Simulation summary

the aqueous cleavage of the Si-N bond of Si(NHSiH3)3-NH2 (a cluster model of silicon nitride) by HF with H3O⁺, 3 further explicit waters, etchant at 1 mol/L, its parts already together, associative path
functional: ωB97M-V/C-PCM//B3LYP-D4
remark: this method missed its lab check
Gibbs energy change ΔG for forming the prereaction complex from the separated reactants at 25 °C: -38.6 kJ mol⁻¹
ΔG‡(TS1) relative to separated reactants (Si–F formation + 2 H transfers, 25 °C): -5.5 kJ mol⁻¹
ΔG of the first intermediate (adduct) vs. separated reactants at 25 °C: -54.3 kJ mol⁻¹
relative free energy of the second transition structure (H transfer) at 25 °C, with the sum of the isolated reactants set to zero: -52.9 kJ mol⁻¹
ΔG(separated reactants → adduct Int2) at 25 °C: -84.4 kJ mol⁻¹
G(TS3, Si-N breaking) − ΣG(isolated reactants) at 25 °C: -50.2 kJ mol⁻¹

aqueous Si–N hydrolysis of the Si(NH$_{2}$)$_{2}$F-NHSiH$_{3}$ cluster model of SiN_x with water as the attacking species, no further explicit waters, etchant at 1 mol/L, associative path
functional: PBE0-D3(BJ)/SMD//B3LYP-D4
remark: this method missed its lab check
Gibbs energy change ΔG for forming the prereaction complex from the separated reactants at 25 °C: 5.9 kJ mol⁻¹
G(TS1) − G(separated reactants) for Si–O bond formation with H transfer at 25 °C: 82.2 kJ mol⁻¹
ΔG of the first intermediate (adduct) vs. separated reactants at 25 °C: -28.9 kJ mol⁻¹
relative free energy of the second transition structure (H transfer) at 25 °C, with the sum of the isolated reactants set to zero: 77.3 kJ mol⁻¹
ΔG(separated reactants → adduct Int2) at 25 °C: 35.9 kJ mol⁻¹
G(TS3, Si-N breaking) − ΣG(isolated reactants) at 25 °C: 41.4 kJ mol⁻¹

Ge-Ge bond oxidation by aqueous H$_{2}$O$_{2}$ in wet etching of germanium (modeled as a GeHF$_{2}$-GeH$_{3}$ cluster), extra explicit H2O: 3, etchant: 1 mol/L, reaction type: multistep oxidation
functional: ωB97M-V/C-PCM//B3LYP-D4
remark: this method missed its lab check
Gibbs energy change ΔG for forming the prereaction complex from the separated reactants at 25 °C: 16.9 kJ mol⁻¹
ΔG‡(TS1) relative to separated reactants (Ge–O formation + 2 H transfers, 25 °C): 58.7 kJ mol⁻¹
G(adduct intermediate) − G(separated reactants) at 25 °C: 53.6 kJ mol⁻¹
G$_{rel}$ of TS2 (Ge–O formation + Ge–Ge scission + O–O scission + H transfer, 25 °C, zero at isolated reactants): 112.5 kJ mol⁻¹
relative Gibbs energy of the post-reaction complex (25 °C, separated reactants as zero): -362.5 kJ mol⁻¹

Si-Ge bond oxidation by HO$_{2}$⁻(aq) (Si(OSiH$_{3}$)$_{3}$-GeH$_{3}$ cluster, model for SiGe under native oxide), extra explicit H2O: 3, etchant: 1 mol/L, reaction type: multistep oxidation
functional: LC-ωPBE-D3(BJ)/SMD//B3LYP-D4
remark: this method missed its lab check
Gibbs energy change ΔG for forming the prereaction complex from the separated reactants at 25 °C: 23.0 kJ mol⁻¹
G(adduct intermediate) − G(separated reactants) at 25 °C: -0.8 kJ mol⁻¹
free energy of the second transition state (formation of the Ge-O bond, cleavage of the Si-Ge and O-O bonds and hydrogen transfer) with respect to the isolated reactants at 25 °C: 60.5 kJ mol⁻¹
relative Gibbs energy of the post-reaction complex (25 °C, separated reactants as zero): -468.5 kJ mol⁻¹

the aqueous cleavage of the Si-N bond of Si(NH2)2F-NH2 (a cluster model of silicon nitride) by HF, 3 further explicit waters, etchant at 1 mol/L, associative path
functional: ωB97M-V/SMD//B3LYP-D4
remark: this method missed its lab check
Gibbs energy change ΔG for forming the prereaction complex from the separated reactants at 25 °C: 14.5 kJ mol⁻¹
activation free energy from the separated reactants to the first transition state (Si–F bond formation) at 25 °C: 20.3 kJ mol⁻¹
ΔG of the first intermediate (adduct) vs. separated reactants at 25 °C: -44.4 kJ mol⁻¹
ΔG(separated reactants → adduct Int2) at 25 °C: -45.1 kJ mol⁻¹
ΔG of TS2 vs. separated reactants (Si–N cleavage, 25 °C): -21.4 kJ mol⁻¹
relative Gibbs energy of the post-reaction complex (25 °C, separated reactants as zero): -128.2 kJ mol⁻¹

Si–O bond cleavage in Si(OSiH$_{3}$)$_{2}$(OH)-OSiH$_{3}$ (a cluster model of SiO$_{2}$) by HF together with H$_{3}$O⁺ in aqueous solution, 3 extra explicit H2O, [preassociated etchant] = 1 M, associative mechanism
functional: ωB97M-V/SMD//B3LYP-D4
remark: this method missed its lab check
Gibbs energy change ΔG for forming the prereaction complex from the separated reactants at 25 °C: 26.1 kJ mol⁻¹
G(TS1) − G(separated reactants) for Si–F bond formation with H transfer at 25 °C: 68.4 kJ mol⁻¹
ΔG of the first intermediate (adduct) vs. separated reactants at 25 °C: 50.1 kJ mol⁻¹
relative free energy of the second transition structure (H transfer) at 25 °C, with the sum of the isolated reactants set to zero: 50.9 kJ mol⁻¹
ΔG(separated reactants → adduct Int2) at 25 °C: 37.3 kJ mol⁻¹
relative Gibbs energy of the post-reaction complex (25 °C, separated reactants as zero): 19.1 kJ mol⁻¹

cleavage of the Hf-O bond in HfF$_{3}$-OSi(OH)$_{3}$ (a model cluster for Hf silicate) by aqueous H$_{3}$PO$_{4}$, 3 extra explicit H2O, [etchant] = 1 M, incoming ligand coordinates to the metal first
functional: ωB97M-V/SMD//B3LYP-D4
remark: this method missed its lab check; includes the metal's uptake of water; the metal may hold too few waters; forms with a further bridge, which can be much lower, were left out
Gibbs energy change ΔG for forming the prereaction complex from the separated reactants at 25 °C: -83.4 kJ mol⁻¹
G(first intermediate) − G(separated reactants) at 25 °C (intermediate with the bond intact and a new non-water group on the metal): -46.9 kJ mol⁻¹
ΔG(IM2) relative to isolated reactants (bond unbroken, new metal-bound group other than H₂O, T = 25 °C): -101.7 kJ mol⁻¹
Gibbs free energy of TS3 (H transfer) relative to the separated reactants at 25 °C: -85.3 kJ mol⁻¹
third-intermediate free energy relative to infinitely separated reactants (non-water ligand added to the metal, bond still intact, T = 25 °C): -90.2 kJ mol⁻¹
relative Gibbs energy of the post-reaction complex (25 °C, separated reactants as zero): -99.4 kJ mol⁻¹

Si-Si cleavage by HF$_{2}$⁻(aq) in SiGe modeled as the SiH(GeH$_{3}$)$_{2}$-SiH$_{3}$ cluster, associative pathway, 3 additional explicit waters, etchant concentration 1 mol/L
functional: r2SCAN-D4/SMD//B3LYP-D4
remark: this method missed its lab check
Gibbs energy change ΔG for forming the prereaction complex from the separated reactants at 25 °C: 27.4 kJ mol⁻¹
ΔG‡(TS1) relative to separated reactants (Si–F formation + 2 H transfers, 25 °C): 67.5 kJ mol⁻¹
ΔG of the first intermediate (adduct) vs. separated reactants at 25 °C: 58.3 kJ mol⁻¹
G$_{rel}$ of intermediate 2 after bond scission and attachment of a new group to the center (25 °C, reference: separated reactants): 113.9 kJ mol⁻¹
ΔG(separated reactants → TS3) at 25 °C with 2 H transfers in TS3: 114.0 kJ mol⁻¹
relative Gibbs energy of the post-reaction complex (25 °C, separated reactants as zero): -34.0 kJ mol⁻¹

hydrolysis of the Si–H bond of the silicon cluster model SiH(SiH$_{3}$)$_{2}$-H in water, +3 explicit H2O, pure H2O, associative
functional: PBE0-D3(BJ)/SMD//B3LYP-D4
remark: this method missed its lab check
Gibbs energy change ΔG for forming the prereaction complex from the separated reactants at 25 °C: 22.3 kJ mol⁻¹
G(adduct intermediate) − G(separated reactants) at 25 °C: 114.3 kJ mol⁻¹
ΔG(TS2) vs. separated reactants (Si-H breaks, 2 H transfers, 25 °C): 118.0 kJ mol⁻¹
relative Gibbs energy of the post-reaction complex (25 °C, separated reactants as zero): -18.5 kJ mol⁻¹

breaking of the Ge-O bond in a cluster model of GeO$_{2}$, Ge(OH)$_{3}$-OGeH$_{3}$, on reaction with OH⁻ in the aqueous phase, associative pathway, 3 additional explicit waters, etchant concentration 1 mol/L
functional: ωB97M-V/C-PCM//B3LYP-D4
remark: this method missed its lab check
Gibbs energy change ΔG for forming the prereaction complex from the separated reactants at 25 °C: -10.2 kJ mol⁻¹
G(TS1) − G(separated reactants) for Ge–O bond formation with H transfer at 25 °C: 13.3 kJ mol⁻¹
G(adduct intermediate) − G(separated reactants) at 25 °C: -20.6 kJ mol⁻¹
ΔG of TS2 vs. separated reactants (Ge–O cleavage, 25 °C): 15.4 kJ mol⁻¹
relative Gibbs energy of the post-reaction complex (25 °C, separated reactants as zero): -1.6 kJ mol⁻¹

aqueous-phase silicon–oxygen bond cleavage by HF with participation of H$_{3}$O⁺ in hydrogen silsesquioxane modeled as the SiH$_{3}$–OSiH$_{3}$ cluster, 3 extra explicit H2O, [preassociated etchant] = 1 M, associative mechanism
functional: DLPNO-CCSD(T)/CBS//B3LYP-D4 plus ωB97M-V/SMD solvation
remark: this method missed its lab check
Gibbs energy change ΔG for forming the prereaction complex from the separated reactants at 25 °C: 35.2 kJ mol⁻¹
ΔG of the first intermediate (adduct) vs. separated reactants at 25 °C: 61.7 kJ mol⁻¹
ΔG(separated reactants → adduct Int2) at 25 °C: 26.7 kJ mol⁻¹
relative Gibbs energy of the post-reaction complex (25 °C, separated reactants as zero): 16.0 kJ mol⁻¹

aqueous cleavage of the Ga-N bond of Ga(OH)2(H2O)-NHGa(OH)2(H2O) (a cluster model of GaN) by H2O2 (keeping its O-O bond), 3 extra explicit H2O, [etchant] = 1 M, incoming ligand coordinates to the metal first
functional: LC-ωPBE-D3(BJ)/SMD//B3LYP-D4
remark: this method missed its lab check; includes the metal's uptake of water; the metal may hold too few waters; forms with a further bridge, which can be much lower, were left out
Gibbs energy change ΔG for forming the prereaction complex from the separated reactants at 25 °C: -5.1 kJ mol⁻¹
G(TS1) − G(separated reactants) for Ga–O bond formation with H transfer at 25 °C: 34.9 kJ mol⁻¹
relative free energy of the pre-cleavage intermediate carrying a new non-aqua ligand on the metal (25 °C, sum of isolated reactants set to zero): 0.2 kJ mol⁻¹
ΔG of TS2 vs. separated reactants (Ga–N cleavage, 25 °C): 72.9 kJ mol⁻¹
relative Gibbs energy of the post-reaction complex (25 °C, separated reactants as zero): -9.1 kJ mol⁻¹

aqueous Si(OSiH$_{3}$)(OH)$_{2}$-OSiH$_{3}$ + H$_{2}$O$_{2}$ reaction (Si–O cleaved, etchant O–O bond preserved, SiO$_{2}$ cluster model), associative pathway, 3 additional explicit waters, etchant concentration 1 mol/L
functional: DLPNO-CCSD(T)/CBS//B3LYP-D4 plus ωB97M-V/SMD solvation
remark: this method missed its lab check
Gibbs energy change ΔG for forming the prereaction complex from the separated reactants at 25 °C: 25.0 kJ mol⁻¹
G(TS1) − G(separated reactants) for Si–O bond formation with H transfer at 25 °C: 84.7 kJ mol⁻¹
ΔG of the first intermediate (adduct) vs. separated reactants at 25 °C: 81.4 kJ mol⁻¹
relative free energy of the second transition structure (H transfer) at 25 °C, with the sum of the isolated reactants set to zero: 92.3 kJ mol⁻¹
ΔG(separated reactants → adduct Int2) at 25 °C: 86.5 kJ mol⁻¹
G(TS3, Si-O breaking) − ΣG(isolated reactants) at 25 °C: 90.6 kJ mol⁻¹

breaking of the Si-Ge bond in a cluster model of SiGe, SiH(SiH$_{3}$)$_{2}$-GeH$_{3}$, on reaction with HF$_{2}$⁻ in the aqueous phase, associative pathway, 3 additional explicit waters, etchant concentration 1 mol/L
functional: ωB97M-V/SMD//B3LYP-D4
remark: this method missed its lab check
Gibbs energy change ΔG for forming the prereaction complex from the separated reactants at 25 °C: 30.4 kJ mol⁻¹
activation free energy from the separated reactants to the first transition state (Si–F bond formation) at 25 °C: 62.9 kJ mol⁻¹
G(adduct intermediate) − G(separated reactants) at 25 °C: 59.3 kJ mol⁻¹
ΔG(separated reactants → TS2) for Si–Ge bond cleavage with 2 transfers of H at 25 °C: 111.6 kJ mol⁻¹
relative Gibbs energy of the post-reaction complex (25 °C, separated reactants as zero): -36.4 kJ mol⁻¹

wet-etch step in which aqueous F⁻ breaks the Sn-O bond of the SnO$_{2}$ cluster model Sn(OH)$_{3}$-OSn(OH)$_{3}$, 2 extra explicit H2O, [etchant] = 1 M, incoming ligand coordinates to the metal first
functional: ωB97M-V/C-PCM//B3LYP-D4
remark: this method missed its lab check; includes the metal's uptake of water; the metal may hold too few waters; forms with a further bridge, which can be much lower, were left out
Gibbs energy change ΔG for forming the prereaction complex from the separated reactants at 25 °C: -87.9 kJ mol⁻¹
G(TS1) − G(separated reactants) for Sn–F bond formation with H transfer at 25 °C: -74.8 kJ mol⁻¹
relative free energy of the pre-cleavage intermediate carrying a new non-aqua ligand on the metal (25 °C, sum of isolated reactants set to zero): -132.5 kJ mol⁻¹
ΔG of TS2 vs. separated reactants (Sn–O cleavage, 25 °C): -83.7 kJ mol⁻¹
relative Gibbs energy of the post-reaction complex (25 °C, separated reactants as zero): -91.7 kJ mol⁻¹

the aqueous cleavage of the Si-H bond of Si(SiH3)(PH2)(OH)-H (a cluster model of silicon with phosphorus) by F⁻, 3 further explicit waters, etchant at 1 mol/L, associative path
functional: LC-ωPBE-D3(BJ)/SMD//B3LYP-D4
remark: this method missed its lab check
Gibbs energy change ΔG for forming the prereaction complex from the separated reactants at 25 °C: 23.0 kJ mol⁻¹
activation free energy from the separated reactants to the first transition state (Si–F bond formation) at 25 °C: 51.2 kJ mol⁻¹
ΔG of the first intermediate (adduct) vs. separated reactants at 25 °C: 33.4 kJ mol⁻¹
G$_{rel}$ of intermediate 2 after bond scission and attachment of a new group to the center (25 °C, reference: separated reactants): 92.3 kJ mol⁻¹
ΔG(separated reactants → TS3) at 25 °C with 2 H transfers in TS3: 92.0 kJ mol⁻¹
relative Gibbs energy of the post-reaction complex (25 °C, separated reactants as zero): -38.0 kJ mol⁻¹

the aqueous cleavage of the Si-Si bond of SiH2(OH)-Si(GeH3)3 (a cluster model of SiGe) by F⁻, 3 further explicit waters, etchant at 1 mol/L, associative path
functional: LC-ωPBE-D3(BJ)/SMD//B3LYP-D4
remark: this method missed its lab check
Gibbs energy change ΔG for forming the prereaction complex from the separated reactants at 25 °C: 30.7 kJ mol⁻¹
activation free energy from the separated reactants to the first transition state (Si–F bond formation) at 25 °C: 49.0 kJ mol⁻¹
ΔG of the first intermediate (adduct) vs. separated reactants at 25 °C: 38.0 kJ mol⁻¹
G$_{rel}$ of intermediate 2 after bond scission and attachment of a new group to the center (25 °C, reference: separated reactants): 48.1 kJ mol⁻¹
Gibbs free energy of TS3 (H transfer) relative to the separated reactants at 25 °C: 52.4 kJ mol⁻¹
relative Gibbs energy of the post-reaction complex (25 °C, separated reactants as zero): -31.4 kJ mol⁻¹

Sn–O bond cleavage by F⁻ in the tin silicate cluster model Sn(OH)$_{3}$-OSi(OH)$_{3}$ in aqueous solution, 3 extra explicit H2O, [etchant] = 1 M, incoming ligand coordinates to the metal first
functional: LC-ωPBE-D3(BJ)/SMD//B3LYP-D4
remark: this method missed its lab check; includes the metal's uptake of water; the metal may hold too few waters; forms with a further bridge, which can be much lower, were left out
Gibbs energy change ΔG for forming the prereaction complex from the separated reactants at 25 °C: -22.4 kJ mol⁻¹
activation free energy from the separated reactants to the first transition state (Sn–F bond formation) at 25 °C: -5.1 kJ mol⁻¹
G(first intermediate) − G(separated reactants) at 25 °C (intermediate with the bond intact and a new non-water group on the metal): -58.0 kJ mol⁻¹
relative Gibbs energy of TS2 (2 H transfers, 25 °C, separated reactants = 0): -27.6 kJ mol⁻¹
ΔG(IM2) relative to isolated reactants (bond unbroken, new metal-bound group other than H₂O, T = 25 °C): -42.2 kJ mol⁻¹
G(TS3, Sn-O breaking) − ΣG(isolated reactants) at 25 °C: -23.8 kJ mol⁻¹

aqueous cleavage of the Si-N bond of Si(OPO(OH)2)(OH)2-NHSiH3 (a cluster model of nitride in phosphoric acid) by H3PO4, associative pathway, 3 additional explicit waters, etchant concentration 1 mol/L
functional: PBE0-D3(BJ)/SMD//B3LYP-D4
remark: this method missed its lab check
Gibbs energy change ΔG for forming the prereaction complex from the separated reactants at 25 °C: -17.3 kJ mol⁻¹
ΔG‡(TS1) relative to separated reactants (Si–O formation + 2 H transfers, 25 °C): -2.2 kJ mol⁻¹
G(adduct intermediate) − G(separated reactants) at 25 °C: -38.3 kJ mol⁻¹
ΔG of TS2 vs. separated reactants (Si–N cleavage, 25 °C): -10.6 kJ mol⁻¹
relative Gibbs energy of the post-reaction complex (25 °C, separated reactants as zero): -84.2 kJ mol⁻¹

breaking of the Si-O bond in a cluster model of SiO$_{2}$, Si(OH)$_{3}$-OSi(OH)$_{3}$, on reaction with HF$_{2}$⁻ in the aqueous phase, associative pathway, 2 additional explicit waters, etchant concentration 1 mol/L
functional: r2SCAN-D4/SMD//B3LYP-D4
remark: this method missed its lab check
Gibbs energy change ΔG for forming the prereaction complex from the separated reactants at 25 °C: -21.0 kJ mol⁻¹
activation free energy from the separated reactants to the first transition state (Si–F bond formation) at 25 °C: 25.9 kJ mol⁻¹
G(adduct intermediate) − G(separated reactants) at 25 °C: 8.6 kJ mol⁻¹
G(TS2) − G(separated reactants) for Si–O bond breaking with H transfer at 25 °C: 18.7 kJ mol⁻¹
relative Gibbs energy of the post-reaction complex (25 °C, separated reactants as zero): -15.0 kJ mol⁻¹

aqueous cleavage of the Ti-N bond of Ti(NH2)3-NHTi(NH2)3 (a cluster model of a nitrogen-rich nitride of Ti) by HF2⁻, 3 extra explicit H2O, [etchant] = 1 M, incoming ligand coordinates to the metal first
functional: PBE0-D3(BJ)/SMD//B3LYP-D4
remark: this method missed its lab check; includes the metal's uptake of water; the metal may hold too few waters; forms with a further bridge, which can be much lower, were left out
Gibbs energy change ΔG for forming the prereaction complex from the separated reactants at 25 °C: -321.1 kJ mol⁻¹
activation free energy from the separated reactants to the first transition state (Ti–F bond formation) at 25 °C: -300.0 kJ mol⁻¹
relative free energy of the pre-cleavage intermediate carrying a new non-aqua ligand on the metal (25 °C, sum of isolated reactants set to zero): -338.9 kJ mol⁻¹
ΔG of TS2 vs. separated reactants (Ti–N cleavage, 25 °C): -307.1 kJ mol⁻¹
relative Gibbs energy of the post-reaction complex (25 °C, separated reactants as zero): -363.9 kJ mol⁻¹

the aqueous cleavage of the Si-O bond of SiF3-OSiF3 (a cluster model of SiO2) by HF2⁻, 3 further explicit waters, etchant at 1 mol/L, associative path
functional: LC-ωPBE-D3(BJ)/SMD//B3LYP-D4
remark: this method missed its lab check
Gibbs energy change ΔG for forming the prereaction complex from the separated reactants at 25 °C: 13.4 kJ mol⁻¹
ΔG of the first intermediate (adduct) vs. separated reactants at 25 °C: -19.6 kJ mol⁻¹
G(TS2) − G(separated reactants) at 25 °C (TS2: Si–F formation + 4 H transfers): 2.5 kJ mol⁻¹
ΔG(separated reactants → adduct Int2) at 25 °C: -46.9 kJ mol⁻¹
G(TS3, Si-O breaking) − ΣG(isolated reactants) at 25 °C: -19.6 kJ mol⁻¹
ΔG(INT3, adduct) vs. separated reactants at 25 °C: -32.8 kJ mol⁻¹

aqueous cleavage of the Si-H bond of SiH(SiH3)2-H (a cluster model of silicon) by OH⁻ with N(CH3)4⁺, 3 extra explicit H2O, [preassociated etchant] = 1 M, associative mechanism
functional: LC-ωPBE-D3(BJ)/SMD//B3LYP-D4
remark: this method missed its lab check
Gibbs energy change ΔG for forming the prereaction complex from the separated reactants at 25 °C: 22.8 kJ mol⁻¹
activation free energy from the separated reactants to the first transition state (Si–O bond formation) at 25 °C: 53.4 kJ mol⁻¹
ΔG of the first intermediate (adduct) vs. separated reactants at 25 °C: 41.3 kJ mol⁻¹
G$_{rel}$ of intermediate 2 after bond scission and attachment of a new group to the center (25 °C, reference: separated reactants): 57.2 kJ mol⁻¹
relative Gibbs energy of the post-reaction complex (25 °C, separated reactants as zero): -45.9 kJ mol⁻¹

the aqueous cleavage of the Si-N bond of Si(NHSiH3)2(OH)-NHSiH3 (a cluster model of silicon nitride) by H3PO4, 3 further explicit waters, etchant at 1 mol/L, associative path
functional: r2SCAN-D4/SMD//B3LYP-D4
remark: this method missed its lab check
Gibbs energy change ΔG for forming the prereaction complex from the separated reactants at 25 °C: 16.6 kJ mol⁻¹
ΔG of the first intermediate (adduct) vs. separated reactants at 25 °C: 10.9 kJ mol⁻¹
relative free energy of the second transition structure (H transfer) at 25 °C, with the sum of the isolated reactants set to zero: 16.4 kJ mol⁻¹
ΔG(separated reactants → adduct Int2) at 25 °C: 11.9 kJ mol⁻¹
G(TS3, Si-N breaking) − ΣG(isolated reactants) at 25 °C: 20.6 kJ mol⁻¹
relative Gibbs energy of the post-reaction complex (25 °C, separated reactants as zero): -38.9 kJ mol⁻¹